DFT results

## PtNiGeSi [Pm, no. 6], +3% biaxial strain in the (100) plane
PBE results
density of electronic states g(E) within roughly 0.2 eV on either side of the Fermi level: 0.311 states/eV per atom
E_strained − E_unstrained: 16.10 meV atom⁻¹
average in-plane normal stress (+ tensile, − compressive): 5.101 GPa

## IrPtGeSi [P2_1/m, no. 11], -4.5% uniaxial strain along [010]
MS2 results
density of electronic states g(E) within roughly 0.2 eV on either side of the Fermi level: 0.198 states/eV per atom

## NaMoO3 [R-3c, no. 167], started as R3c
PBEsol results
density of electronic states g(E) within roughly 0.2 eV on either side of the Fermi level: 0.216 states/eV per atom

## Pt6GeSi [P4/mmm], at 1.5 GPa
PBE results
density of electronic states g(E) within roughly 0.2 eV on either side of the Fermi level: 0.365 states/eV per atom